Computed values

RuMnO4 (Cmmm); MACE-MPA-0 (machine-learned potential); frequency of the lowest Γ-point optical mode (negative values denote imaginary frequencies) 120.0 cm-1
Ti6C5N (C2/m); LDA; frequency of the lowest Γ-point optical mode (negative values denote imaginary frequencies) 261.3 cm-1
CoCuAl (P3m1); PBE; frequency of the lowest Γ-point optical mode (negative values denote imaginary frequencies) 105.5 cm-1
ordered W0.5Mo0.5Si2 (Cmmm); LDA; frequency of the lowest Γ-point optical mode (negative values denote imaginary frequencies) 178.9 cm-1
Mo3CrN4 (P-6m2); SevenNet-l3i5 (machine-learned potential); frequency of the lowest Γ-point optical mode (negative values denote imaginary frequencies) -88.64 cm-1
PtPdAuIn (Pmm2); PET-MAD-S 1.6 (machine-learned potential); frequency of the lowest Γ-point optical mode (negative values denote imaginary frequencies) 74.83 cm-1
La2NiSnO6 (P2_1/c); PBE; frequency of the lowest Γ-point optical mode (negative values denote imaginary frequencies) 73.51 cm-1
Al2AsSb (P3m1); PBEsol; frequency of the lowest Γ-point optical mode (negative values denote imaginary frequencies) 52.09 cm-1
CoAl6 (C2/m); MEAM (force field); frequency of the lowest Γ-point optical mode (negative values denote imaginary frequencies) 125.2 cm-1
TaVN2 (P-6m2); MACE-MPA-0 (machine-learned potential); frequency of the lowest Γ-point optical mode (negative values denote imaginary frequencies) 144.2 cm-1
CdGeN2 (P3m1); PBEsol; frequency of the lowest Γ-point optical mode (negative values denote imaginary frequencies) 81.97 cm-1
TiCrN2 (P4/mmm); MACE-MPA-0 (machine-learned potential); frequency of the lowest Γ-point optical mode (negative values denote imaginary frequencies) 91.93 cm-1